When a neutral Te-on-Se antisite defect (Te_Se) in MoSeTe (#164) ((0001) biaxial strain ε = +1.2% (indexed on the ordered crystal's axes), 24 atoms per cell) is calculated with rev-vdW-DF2, the average displacement of first-nearest-neighbor atoms away from the defect site is 0.051 Å and the largest atomic shift in the host crystal is 0.051 Å.
We ran DFT-PBEsol on a (110)-oriented slab of PbSnTe2 (approximately 10 Å thick, {100} in cubic notation) and found that its valence band maximum below the vacuum level is 4.07 eV.
We ran DFT (LDA) on the (110) surface of ordered In0.5Al0.5N (#122) (8.2 Å thick film) and found that its specific surface energy is 2.12 J/m².
We ran DFT-PBEsol on a (311)-oriented slab of Al (~11 Å thick, outermost Al replaced by In) and found that its average nearest-neighbor distance is 2.829 Å, its thickness d from the bottommost to the topmost atom is 10.36 Å and its substituent–host NN distance in the slab is 2.987 Å.
When Ta substituting for Nb (next to 1 C and 5 N) in Nb3CN2 (I4/mmm) (6.67% Ta) is calculated with DFT-PBE (remark: doubtful: the cells may differ in a second way, such as a distortion that only some of them made, so their differences needn't come from the stated change), the density of states within about 0.4 eV of the Fermi energy is 0.394 states/eV per atom.
When a (10-10)-oriented slab of LiAg (approximately 8 Å thick) is calculated with WC, the density of states within about 0.2 eV of the Fermi energy is 0.309 states/eV per atom.
When the (110) surface of Sr2HfSiO6 (Fm-3m) (8.2 Å film) is calculated with DFT-r2SCAN, the average nearest-neighbor distance is 1.953 Å, the vertical distance between the film's topmost and bottommost nuclei is 7.952 Å and the closest atom–atom distance is 1.629 Å.
We ran PBE+D3(BJ) on an ultrathin sheet of ScSbTe3 (#10) (3 layers thick) and found that its electron affinity (EA) is 4.85 eV.
We ran DFT-r2SCAN on a neutral Ga vacancy (V_Ga) (site 2 of 2) in GaAl2Sb3 (#156) (36-site supercell) and found that its average displacement of first-nearest-neighbor atoms away from the defect site is -0.264 Å and its largest atomic shift in the host crystal is 0.269 Å.
When substitutional Al on the Ge site (Al_Ge) (site 2 of 2) in a sheet of GeAsSe (1 in every 8 substituted) is calculated with DFT (LDA), the work function Φ is 5.80 eV.
When the (001) surface of alpha-MoSi2 (I4/mmm) (7.9 Å film) is calculated with WC, the density of states within about 0.2 eV of the Fermi energy is 0.530 states/eV per atom.
When ordered CdS0.6Se0.4 (#8) is calculated with Stillinger-Weber (force field), the mean atomic volume is 25.9 Å3/atom.